Computed values

Within RPBE ΔSCF on r²SCAN+rVV10 geometries, a C atom (bonded to 3 H and C; one of 2 alike) of gaseous tricarbonyl(2,3-dimethylbutadiene)ruthenium (Ru(dmbd)(CO)3) (isolated molecule) (remark: its lab check passed, but lacked some of these elements) is found to have a C 1s XPS binding energy on the vacuum scale with single-line experimental calibration of 290.82 eV and a XPS chemical shift of C 1s vs. C bonded to 4 H in CH4(g) of -0.02 eV.
Within r²SCAN+rVV10, a shorted capacitor of wurtzite Al0.67Sc0.33N (0001) between Al-ended RuAl(001) electrodes (8 cation planes thick, ordered alloy with zigzag chains of the rarer cation, CsCl-type RuAl strained to fit the film, abrupt single-domain model, planes counted from the interface that the polarization points away from) (remark: not checked against measurements; the electrode is strained by up to 5.5%) is found to have an out-of-plane polar off-centering of cations relative to anions in cation plane 1 of 0.52 Å, an out-of-plane polar off-centering of cations relative to anions in cation plane 2 of 0.51 Å, an out-of-plane polar off-centering of cations relative to anions in cation plane 3 of 0.50 Å, an out-of-plane polar off-centering of cations relative to anions in cation plane 4 of 0.51 Å, an out-of-plane polar off-centering of cations relative to anions in cation plane 5 of 0.51 Å and an out-of-plane polar off-centering of cations relative to anions in cation plane 6 of 0.50 Å.
Within a collision-limit estimate on ωB97M(2)//PBE0-D3(BJ), the gas-phase reaction Pt(allyl)2 → Pt(allyl) + allyl (remark: not checked against measurements) is found to have a log10 k∞ (s⁻¹), upper bound, 200 °C of -25.2, a log10 k∞ (s⁻¹), upper bound, 300 °C of -17.2 and a log10 k∞ (s⁻¹), upper bound, 400 °C of -11.5.
a Si vacancy near the interface of SiO2 on 4H-SiC(11-20) (3.8 Å into the 4H-SiC from interface 2, at a site bonded to 4 C) was studied in DFT-r2SCAN (remark: one site in one model; the same calculation in HSE06 missed its lab check), where its effective Hubbard correlation energy U of the defect at charge -2 equals 0.54 eV and its effective Hubbard correlation energy U of the defect at charge -3 equals 0.52 eV.
Within a mean-field microkinetic model on r²SCAN+rVV10//rev-vdW-DF2 (worse than guessing on published processes), thermal ALD of Rh on Rh(111) from Rh(CH2CHCH2)3, then H2O (doses: 10 Pa for 2 s then 100 Pa for 10 s, with 5 s purges) (remark: this model missed its lab check; the model has no sink for the precursor's carbon, so any that stays limits growth; no sign that the precursor is stable; the slab's lower magnetic state isn't used) is found to have a high-temperature end of the ALD window for a scan from 50 to 400 °C of 400 °C.
Within rev-vdW-DF2, Al(N(CH3)2)(acac) adsorbed on Al/Co-terminated CoAl(110) (acac: acetylacetonate) is found to have a net charge of the adsorbed species by Bader analysis of 0.44 e, a change in work function due to adsorption of one adsorbate per 1.6 nm² of -1.00 eV and a highest harmonic vibrational frequency of the adsorbate of 3121 cm⁻¹.
Within B3LYP-D4/C-PCM, the intermediate in the aqueous cleavage of the Si-N bond of Si(OH)3-NHBH2 (a cluster model of SiBN) by F⁻ (3 further explicit waters, etchant at 1 mol/L, associative path; at this point: adduct) is found to have a Si-N bond distance (bond to the leaving group) of 1.777 Å, a new Si–F bond length of 1.771 Å and a bond angle between the newly attached and departing groups of 88 deg.
gaseous Al(O2CH) (name: (formato)aluminium) was studied in ωB97M-V//ωB97X-D3(BJ) (remark: not checked against measurements), where its vertical ionization energy equals 8.64 eV and its adiabatic IE equals 8.36 eV.
Within rev-vdW-DF2, the surface reaction MoO2_ads → MoO_ads + O_ads on Mo(110) with 10.7 × 10¹⁴ cm⁻² of preadsorbed O (1.12 nm² cell) (remark: this method puts whole depositions too far uphill; the layer rearranges into a higher form than its reference, and a lower one may exist; an adsorbed state may be short-lived; the layer has a lower arrangement that the search missed) is found to have a reaction energy relative to isolated adsorbed species, without coadsorbate interactions of -0.67 eV.
W in Im-3m (in uniaxial strain normal to (100), lateral lattice held) was studied in DFT-r2SCAN (remark: past the first instability in r2SCAN), where its E_strain at tensile strain ε = 18% equals 585.4 meV/atom, its E_strain at tensile strain ε = 21% equals 741.9 meV/atom, its E_strain at tensile strain ε = 24% equals 905.3 meV/atom, its E_strain at tensile strain ε = 27% equals 1073.3 meV/atom, its E_strain at tensile strain ε = 30% equals 1243.6 meV/atom and its E_strain at tensile strain ε = 33% equals 1413.1 meV/atom.
Slip by 1/6[11-2] on the (111) plane in CdSe in F-43m (in the glide set) was studied in HSE06 on r²SCAN geometries (remark: not checked against measurements), where its unstable stacking fault energy γ_usf with relaxation only normal to the slip plane equals 559 mJ/m² and its γ-surface energy at the full slip vector, atoms relaxed only perpendicular to the slip plane equals 1.8 mJ/m².
the gas-phase ion-pair formation e⁻ + BiMe2 → BiMe⁺ + CH3⁻ + e⁻ was studied in PBE0-D3(BJ)//ωB97X-D3(BJ) (remark: not checked against measurements), where its thermochemical onset at 0 K equals 9.34 eV.
Within r²SCAN+rVV10//rev-vdW-DF2, F adatom layer on the (0001) face of cobalt (0.85 nm² cell) (remark: not checked against measurements) is found to have an E_form per adsorbate (mean, 1.2 nm⁻², F2(g) reference) of -3.48 eV, an E_form per adsorbate (mean, 4.7 nm⁻², F2(g) reference) of -3.70 eV, an E_form per adsorbate (mean, 7.1 nm⁻², F2(g) reference) of -3.65 eV, an E_form per adsorbate (mean, 9.4 nm⁻², F2(g) reference) of -3.58 eV, an E_form per adsorbate (mean, 11.8 nm⁻², F2(g) reference) of -3.52 eV and an E_form per adsorbate (mean, 14.1 nm⁻², F2(g) reference) of -3.49 eV.
gaseous CHFClBr (name: bromochlorofluoromethane) was studied in CCSD(T)//ωB97X-D3(BJ) (remark: not checked against measurements; not a one-electron transition, so may not be a spectrum's first strong band), where its negative-ion vertical detachment energy (ion made up of loosely held fragments) equals 3.81 eV.
An O atom (neighbours Ga at 1.86 Å (which has 3 O), Zn at 2.01 Å (4 O), Zn at 2.04 Å (4 O), Zn at 2.05 Å (4 O); 2.9 Å from the defect) at an O vacancy (charge +1; the missing O was bonded to 2 Ga and 1 Zn; nearest metals Ga at 1.6 Å, Zn at 2.0 Å, Ga at 2.9 Å, Zn at 3.0 Å and Ga at 3.4 Å) in amorphous oxide of Ga and Zn in the atomic ratio 1:5 was studied in LAK on r²SCAN geometries (remark: a learned potential made the glass; this form is never the stable one in HSE06), where its s-projected atomic spin population (PAW sphere) equals 0.006 electrons and its p component of the local spin magnetization in the PAW sphere equals 0.061 electrons.
the perovskite polymorph of SrHfO3 ((001) film at -3% biaxial strain, space group I4/mcm) was studied in r²SCAN+rVV10 (remark: not checked against measurements), where its effective coordination number (ECoN) of Hf equals 6, its Δr_max(Hf) from the ideal site equals 0.00 Å and its Δr_max(O) from the ideal site equals 0.50 Å.